compound  case  theory  remark  third-layer segregation energy relative to the fifth layer, negative if favourable [eV]
4H-SiC(11-20) surface covered with H atoms  neutral O atom on C's site, simulation box cross-sectional area: 1.07 nm2  HSE06-D3(BJ)//r2SCAN+rVV10  r2SCAN+rVV10 missed its lab check; the dopant has lost some of that site's bonds  -0.15